Computed values

Within PBE+U, Cs$_{2}$Mn$_{2}$Sb$_{2}$O$_{7}$ (space group #44) is found to have a net magnetic moment of 0.61 μB/atom. CoPtCu (space group #156) (under biaxial strain of +1.6% in the (0001) plane, other dimensions fixed) was studied in GGA-PBE, where its net magnetic moment equals 0.65 μB/atom. Bi$_{2}$AlFeO$_{6}$ (space group #38) was studied in revTPSS, where its net magnetic moment equals 0.50 μB/atom. cubic antiperovskite Ni$_{3}$GaN (at the lattice parameters of Mn$_{3}$GaN) was studied in AM05, where its net magnetic moment equals 0.00 μB/atom. MnCo2P2O8 (space group P21/c) was studied in r2SCAN meta-GGA, where its net magnetic moment equals 0.00 μB/atom. TiCo$_{2}$Al (space group #123) (under biaxial strain of +2% in the (001) plane) was studied in GGA-PBEsol, where its net magnetic moment equals 0.00 μB/atom. Experimentally, unstrained TiCo2Al (Heusler) has a saturation moment per atom of 0.185 μB. Within GGA-PBE, bcc Fe (space group #229) (Fmmm symmetry prior to relaxation) is found to have a net magnetic moment of 2.20 μB/atom. Experiment gives it a saturation moment per atom of 2.2 μB (bulk). Within HSEsol, InMnBr$_{3}$ (space group #160) (remark: not the ground state) is found to have a net magnetic moment of 1.00 μB/atom. CaMnSnO$_{4}$ (space group #74) was studied in DFT-LDA, where its net magnetic moment equals 0.69 μB/atom. CoAl$_{2}$O$_{4}$ (space group #227) was studied in PBEsol+U (remark: not the ground state), where its net magnetic moment equals 0.43 μB/atom. Within r2SCAN meta-GGA, Bi$_{2}$RuFeO$_{6}$ (space group #146) (remark: not the ground state) is found to have a net magnetic moment of 0.40 μB/atom. Within GGA-PBE, Ti$_{5}$NiAs$_{2}$ (space group #140) is found to have a net magnetic moment of 0.00 μB/atom.